BaIrSi [P4/nmm] / r2SCAN / ΔHf: -0.84 eV atom⁻¹
silicon(IV) selenide [P21/c] / r2SCAN+rVV10 / ΔHf: -0.50 eV atom⁻¹ [experiment: SiSe2 (phase not stated): formation enthalpy -177.6 kJ/mol, or -0.6136 eV/atom (single crystal, 298.15 K, fluorine combustion calorimetry)]